interstitial O near the interface of amorphous HfO2 on amorphous In2O3 (1.0 Å into the amorphous In2O3 from interface 1, bonded to 1 Hf + 2 In at charge +2, bonded to 2 Hf + 2 In at charge -2) was studied in DFT-r2SCAN (remark: one site in one model; a metastable level in HSE06; the glass itself may hold the carrier; the defect moves or rebonds away from this site; not converged with the cell's size; the same calculation in HSE06 missed its lab check), where its (+2/+1) charge transition level above the a-In$_{2}$O$_{3}$ VBM equals 0.78 eV and its (+1/0) charge transition level above the a-In$_{2}$O$_{3}$ VBM equals 0.10 eV.